Calculated properties

compound & symmetry & functional & remark & result \\
\hline
nickel(III) fluoride & Pm-3m & SOGGA & - & DOS within ~0.2 eV of EF 1.144 states/eV per atom; Fermi-surface average of vF 1.998 10⁵ m/s; Hill-averaged shear modulus GH 55.33 GPa; aggregate Young's modulus Y (VRH) 142.1 GPa; elastic stiffness constant C11 269.2 GPa; elastic stiffness constant C12 30.18 GPa \\
BaNpO3 & Pm-3m & PBEsol+SOC & doubtful & DOS within ~0.2 eV of EF 0.864 states/eV per atom \\